{"compound": "amorphous WO₃, OH coverage 4.1 nm⁻² (native WOx model)", "system": "reaction [C2H3O2]* + Ru(tmm)(CO)3 → [C2H3O2]Ru(tmm)(CO)2* + CO (Ru(tmm)(CO)3 = tricarbonyl(trimethylenemethane)ruthenium) at a full inhibitor layer of acetic acid (bound by AcOH + OH* → C2H3O2* + H2O; 3.4 per nm²), less one molecule per cell,, 1.46 nm² supercell", "method": "rev-vdW-DF2//r2SCAN+rVV10", "remark": "not checked against measurements; one patch of a glass that a learned potential made", "reaction energy (from the separated reactants to the adsorbed products) [eV]": 0.83, "reaction energy (from the separated reactants to the separated products) [eV]": 1.08}
{"compound": "H adatom on free-standing monolayer GaSe", "method": "r2SCAN+rVV10 + spin-orbit coupling", "remark": "the same atoms are lower as another defect; one charge is never the lowest in HSE06 (negative U); such values missed their lab check", "transition level above valence band (+1/0) [eV]": 1.51, "transition level below conduction band (+1/0) [eV]": 1.06, "transition level relative to the vacuum level (+1/0) [eV]": -4.55, "transition level above valence band (0/-1) [eV]": 1.58, "transition level below conduction band (0/-1) [eV]": 0.99, "transition level relative to the vacuum level (0/-1) [eV]": -4.48}